DFT results

the (001) Ba5BeB2N6 surface in #139 was studied in r2SCAN+rVV10, where its surface formation energy equals 0.77 J m-2.

the (201) HfTi5N5 surface in #12 was studied in DFT (r2SCAN), where its surface formation energy equals 2.09 J m-2.

Within DFT (r2SCAN), the (21-31) hexagonal TaSi2 surface is found to have a surface formation energy of 2.28 J m-2.

Within DFT (r2SCAN), the (112) Th3Si4 surface in #71 is found to have a surface formation energy of 1.09 J m-2.

The (310) surface of Sr3SnSeS3 in Pm-3m was studied in DFT (r2SCAN), where its surface formation energy equals 0.47 J m-2.

Within r2SCAN+rVV10, the (010) Ac3Pb4 surface in #63 (alternate slab termination) is found to have a surface formation energy of 0.81 J m-2.

the (20-21) TiTcGe surface in #189 was studied in DFT (r2SCAN), where its surface formation energy equals 2.28 J m-2.

Within DFT (r2SCAN), the (100) surface of Sr3AsN in Pnma is found to have a surface formation energy of 0.66 J m-2.

the (221) Pd2CuAl surface in #225 was studied in DFT (r2SCAN), where its surface formation energy equals 1.72 J m-2.

Within DFT (r2SCAN), the (111) Ca6TiO8 surface in #225 is found to have a surface formation energy of 1.62 J m-2.

Within DFT (r2SCAN), the (221) surface of TiNi4As2 in P42/mnm is found to have a surface formation energy of 1.50 J m-2.

The (210) surface of Li4SrO in Pmmm was studied in DFT (r2SCAN), where its surface formation energy equals 0.45 J m-2.